Simulation summary

monoclinic In₂Ga₄Te₃S₃ (Cm, no. 8), ultrathin sheet, 1L | r2SCAN+D3(BJ) | harmonic mean of the directional hole effective masses 0.276 m₀
monoclinic Y₅ScN₆ (C2/m, no. 12) | BEEF-vdW (remark: doubtful: the gap is so narrow that the bands may be inverted) | harmonic mean of the directional hole effective masses 0.384 m₀
monoclinic Ga₂SeS (Pm, no. 6) | rVV10 | harmonic mean of the directional hole effective masses 0.226 m₀
monoclinic NaTaOCl₄ (C2/m, no. 12) | r2SCAN+rVV10 (remark: doubtful) | harmonic mean of the directional hole effective masses 2.723 m₀
YNbN2O (Pmc21) | r2SCAN+D3(BJ) | harmonic mean of the directional hole effective masses 0.922 m₀
Rb2CdZn2O4 (C2/m) | DFT (r2SCAN) (remark: doubtful) | harmonic mean of the directional hole effective masses 1.692 m₀
orthorhombic Lu₂Cu₂SrPbSe₆ (Amm2, no. 38) | DFT (PBEsol) (remark: doubtful) | harmonic mean of the directional hole effective masses 1.294 m₀
triclinic Rb₂InBiBrCl₅ (P1, no. 1) | DFT (r2SCAN) | harmonic mean of the directional hole effective masses 0.348 m₀ | alloy formation enthalpy from the R3 parent compounds Rb₂InBiCl₆ and Rb₂InBiBr₆ -1.059 meV/atom